compound; space group; case; method; remark; result
TaMo2CN2; P-6m2; (11-20) surface, 5.8 Å film; optB88-vdW; doubtful: it includes the strain energy of another functional's geometry; surface energy σ 3.11 J/m^2
Sc8Si3Te4Se; R-3m; molybdenum incorporated on the scandium sublattice (next to 3 Si and 3 Te), 1/16 substitution; r²SCAN; -; substitution energy 3.05 eV
InAlW2O8; P-3m1; -; r²SCAN; -; electron band mass 1.89 m0
ordered SnS0.5Se1.5; P2/m; ultrathin sheet, 1L; vdW-DF-C09; doubtful; conduction band minimum below the vacuum level 5.43 eV
Pt2CuZn; I4/mmm; (100) surface, 4.0 Å film; HSE; doubtful: it includes the strain energy of another functional's geometry; surface energy σ 1.82 J/m^2
VNb2Ta3N3; Cm; -; GGA-PBEsol; -; "electronic density of states near the Fermi level (within about 0.4 eV) 0.452 states/eV per atom; mixing enthalpy with respect to Cm TaNbN and Cm TaVN 9.003 meV/atom"
ordered Zr0.5Ti0.5Te2; P2/m; cobalt incorporated on the titanium sublattice, 1/4 substitution; optB86b-vdW; doubtful: it includes the strain energy of another functional's geometry; substitution energy 2.39 eV
Ag4Mg2Ba; I4/mmm; cadmium incorporated on the magnesium sublattice, 1/8 substitution; r2SCAN+SOC; -; electronic density of states near the Fermi level (within about 0.4 eV) 0.364 states/eV per atom